Simulation summary

PBEsol run on Cu4Al3GaO8 [C2/m] (remark: doubtful) finished: hole effective mass (harmonic mean over directions) = 4.326 m_0
PBEsol run on YRh2Bi2 [Pmmn] finished: atomic volume = 21.9 Å³/atom
r2SCAN run on tetragonal PbTiO3 [P4mm], H_O defect (1-fold site), sublattice concentration 1/18 finished: energy of substitution = 4.78 eV
HSE06 run on monoclinic TaNbMoP3(010) surface [Cm], slab thickness = 4.9 Å (remark: doubtful: it includes the strain energy of another functional's geometry) finished: specific surface energy = 2.37 J m⁻²
HSE06 run on orthorhombic Ga3PAs2(110) surface [C2221], slab thickness = 5.3 Å (remark: doubtful: the cells may differ in a second way, such as a distortion that only some of them made, so their differences needn't come from the stated change) finished: theoretical lowest direct band-gap energy E_dir = 2.052 eV
HSE06 run on tetragonal Zr4AuAs(101) surface [P4/mcc], slab thickness = 8.4 Å finished: theoretical Eg = 0.00 eV
optB88-vdW run on monoclinic Ba2CaB2S6 [C2/m], P_S defect (site 1 of 2), sublattice concentration 1/18 finished: theoretical highest occupied to lowest unoccupied eigenvalue gap = 0.699 eV
PBEsol run on Au2AsPO8 [C2] finished: longitudinal wave speed cL in a polycrystal = 2.866 km/s, vt (polycrystal) = 1.600 km/s, Debye temperature from elastic constants = 214.8 K
r2SCAN run on cubic MgYCu2(110) surface [Fm-3m], slab thickness = 7.0 Å finished: specific surface energy = 1.16 J m⁻²
HISS run on monoclinic Ga2S3, Cd_Ga defect (site 2 of 2), sublattice concentration 1/12 (remark: doubtful) finished: theoretical maximum gap around the Fermi energy = 2.313 eV, net spin magnetic moment per cell = 0.000 Bohr magnetons, largest single-site spin moment (m_max) = 0.237 Bohr magnetons; vs measured: undoped Ga2S3 (Cc): band gap 3.2 eV
HSE06 run on gamma-CuMoO4 [P-1], Fe_Cu defect (site 1 of 3), sublattice concentration 1/6 (remark: doubtful: the run may have ended in a false, metastable or unconverged electronic or spin state) finished: theoretical maximum gap around the Fermi energy = 1.596 eV, theoretical highest occupied to lowest unoccupied eigenvalue gap = 0.489 eV, net spin magnetic moment per cell = 5 Bohr magnetons
rSCAN run on orthorhombic Ti5Al11 [Pmm2] finished: D(E) averaged from about 0.4 eV below to about 0.4 eV above EF = 0.630 states/eV per atom
r2SCAN run on cubic CaF2(311) surface, slab thickness = 8.2 Å finished: electron affinity = 1.05 eV
PET-OMat-S (machine-learned potential) run on Sr4AuGa [P4/mmm] (remark: without LO-TO splitting) finished: top zone-centre optical mode = 113 cm-1
r2SCAN run on cubic MgScZrIr [F-43m], Ti_Sc defect, dopant: Ti, 25% finished: cell length a = 6.664 Å, average bond length at the dopant site (8 nearest neighbors) = 2.808 Å, atomic volume change ΔΩ/Ω0 = -1.600 %
r2SCAN run on MnAu2Ag6 [C2/m] finished: atomic volume = 17.2 Å³/atom